Calculations on Ca₂MnRh₄Ge₃ (P-4m2) with r2SCAN meta-GGA yield a bulk modulus K of 124 GPa.

Calculations on Sr2Sb2O2S3 (C2/m) with r2SCAN meta-GGA yield a bulk modulus K of 48 GPa.

Calculations on IrTe₆I₃ (R-3c) with r2SCAN+rVV10 yield a bulk modulus K of 20 GPa.

With r2SCAN+U, we obtain for NaMnFe2(PO4)3 (C2/c) a bulk modulus K of 106 GPa.

Calculations on La₃AlTe₆ (Cmc2₁) with r2SCAN+rVV10 yield a bulk modulus K of 40 GPa.

With r2SCAN+rVV10, we obtain for AgBSe₂ (P-1) a bulk modulus K of 17 GPa.

With r2SCAN+U, we obtain for Ni2O(SO4) (I41/amd) a bulk modulus K of 142 GPa.

Calculations on FeCo₂Al₃ (P4/mmm) with r2SCAN meta-GGA yield a bulk modulus K of 159 GPa.